Calculated properties

Within PBEsol on HSE06 geometries, a cadmium substitutional on indium in cubic indium oxide (charge +1, spin 1, on the In site with 6 O at a mean 2.19 Å, about C2 symmetry) (remark: a lower, rearranged state exists) is found to have a net spin on all the Cd atoms of 0.11 electrons, a net spin on all the In atoms of -0.03 electrons and a net spin on all the O atoms of 1.92 electrons. Within DFT-HSE06, the iron-cadmium pair ($\mathrm{Fe_{Ga}}$–$\mathrm{Cd_{Ga}}$) in wurtzite gallium nitride [No. 186] (charge -1, spin 5/2, about Cs symmetry) is found to have a net spin on all the Cd atoms of 0.01 electrons, a net spin on all the Fe atoms of 4.11 electrons, a net spin on all the Ga atoms of 0.10 electrons and a net spin on all the N atoms of 0.77 electrons. Within DFT-HSE06, a cadmium substitutional on zirconium in monoclinic zirconia [No. 14] (charge -1, spin 1/2, about C1 symmetry) (remark: this charge is never the stable one) is found to have a net spin on all the Cd atoms of 0.02 electrons, a net spin on all the O atoms of 1.01 electrons and a net spin on all the Zr atoms of -0.03 electrons.